First-principles data

When a neutral Sn-on-Ag antisite (10-fold site) in Ag12In6Sn [R-3] (38-atom cell) is calculated with r2SCAN+D3(BJ), the density of states within about 0.4 eV of the Fermi level is 0.279 states/eV per atom.

We ran r2SCAN+rVV10 on Pt at the Pd position (next to 4 Pd and 8 V) in Pd$_{3}$V$_{2}$ [I4/mmm, #139] (on 1 of 15 sublattice sites) (remark: doubtful: it includes the strain energy of another functional's geometry) and found that its substitution energy is -0.9 eV.

When a sheet of ZrTeHI [R3m] (1 layer) is calculated with rVV10, the cleavage energy is 0.4 J/m2.

When Cu at the Hg position (site 3 of 5) in CdHg$_{5}$Te$_{6}$ [P1, #1] (on 1 of 10 sublattice sites) is calculated with WC (remark: doubtful: it includes the strain energy of another functional's geometry), the substitution energy is 0.9 eV.

We ran r2SCAN+SOC on Zn at the Cd position in Bi$_{2}$Ca$_{2}$Cd [Cmc2$_{1}$, #36] (on 1 of 6 sublattice sites) (remark: doubtful: it includes the strain energy of another functional's geometry) and found that its substitution energy is 0.1 eV.

When Pt at the Rh position in Cu$_{5}$Pd$_{2}$Rh [Fmmm, #69] (on 1 of 4 sublattice sites) is calculated with DFT (r2SCAN), the lattice constant a is 5.399 Å, the lattice constant b is 5.398 Å, the lattice constant c is 14.03 Å, the mean distance from the doped site to its 12 nearest neighbours is 2.613 Å and the change in volume per atom is 0.349 %.

When Hf$_{2}$KLaO$_{6}$ [C2/m, #12] is calculated with DFT (r2SCAN), the mean distance from Hf to its 5 nearest neighbours is 2.030 Å.

We ran HSEsol on AlCuZr(10$\bar{1}$0) [P$\bar{6}$2m, #189] (film thickness 5.7 Å) and found that its work function is 3.5 eV.